DFT results

With HSE, we obtain for ReTeCl [No. 2] a computed band gap of 1.52 eV.